TiZnGa (space group P-6m2), (11-20) surface, 16.7 Å film | r²SCAN | WF: 4.66 eV